SrY3Pt2As4 (R3m), element: As / r2SCAN, initial state alone / average As 3d5/2 binding energy in the initial-state approximation 39.71 eV / initial-state ΔE_B of As 3d5/2 (max − min over sites) 2.11 eV